First-principles data

SnInAu in P4₂/mmc by optB86b-vdW → mean density of states in a window of roughly ±0.2 eV centred on EF 0.364 states/eV per atom
AuInSb₂ in P-4m2 by HLE17 → mean density of states in a window of roughly ±0.2 eV centred on EF 0.568 states/eV per atom
Ti3S2Se3Te in P3m1, +1.8% shear strain between [11-20] and [1-100] by HSE06 → mean density of states in a window of roughly ±0.2 eV centred on EF 0.209 states/eV per atom
In4S3SeTe2 in R3m by r2SCAN+D3(BJ) → mean density of states in a window of roughly ±0.2 eV centred on EF 0.135 states/eV per atom
IrCaP in P-6m2 by r2SCAN → mean density of states in a window of roughly ±0.2 eV centred on EF 0.633 states/eV per atom, mean carrier speed at the Fermi energy 5.384 10⁵ m/s, direction-averaged Drude plasma frequency 6.057 eV, Drude ħω_p (ab-plane component) 7.221 eV, Drude plasma energy ħω_p along the c axis 2.407 eV, directionally averaged resistivity–mean free path product 10.12 10⁻¹⁶ Ω m²
PbGeTe₄ in I422, (001) plane strained biaxially by -0.5% by HSE06 → mean density of states in a window of roughly ±0.2 eV centred on EF 0.101 states/eV per atom, E(ε) − E(0) 0.465 meV/atom, average in-plane stress (tensile positive) -0.469 GPa
TiAg2In in F-43m by HSE06 → mean density of states in a window of roughly ±0.2 eV centred on EF 0.491 states/eV per atom, mean carrier speed at the Fermi energy 4.082 10⁵ m/s
ZnAuAl₂Ba in I4mm by HSE06 → mean density of states in a window of roughly ±0.2 eV centred on EF 0.440 states/eV per atom
La₃TeS₂ in P-3m1 by r2SCAN → mean density of states in a window of roughly ±0.2 eV centred on EF 0.577 states/eV per atom, direction-averaged Drude plasma frequency 3.625 eV, Drude ħω_p (ab-plane component) 3.600 eV, Drude plasma energy ħω_p along the c axis 3.675 eV, directionally averaged resistivity–mean free path product 20.11 10⁻¹⁶ Ω m², bulk resistivity × MFP, basal plane 20.17 10⁻¹⁶ Ω m²
CdZnCuMgSe₄ in I-4, 4 GPa by PBEsol → mean density of states in a window of roughly ±0.2 eV centred on EF 0.576 states/eV per atom
Al2MoVN4 in P3m1 by r2SCAN → mean density of states in a window of roughly ±0.2 eV centred on EF 0.285 states/eV per atom
CuPdPtHf in I-4m2 by AM05 → mean density of states in a window of roughly ±0.2 eV centred on EF 0.358 states/eV per atom, mean carrier speed at the Fermi energy 5.588 10⁵ m/s